First-principles data

calcium rhodium palladium boride Ca₂RhPd₂B (#12); a learned potential, on a structure that the potential relaxed and DFT didn't; volume by a learned potential, on a structure that it relaxed and DFT didn't 16.12 Å³ per atom; formation energy by a learned potential, on a structure that it relaxed and DFT didn't -0.357 eV per atom; energy above rivals by a learned potential, on a structure that it relaxed and DFT didn't 281 meV per atom
thallium platinum sulfide TlPt₂S₃ (#164); HSE06 with spin-orbit coupling; excess of the least direct gap over the band gap by HSE06 with spin-orbit coupling 0.16 eV; narrowing of HSE06's band gap by spin-orbit coupling 0.08 eV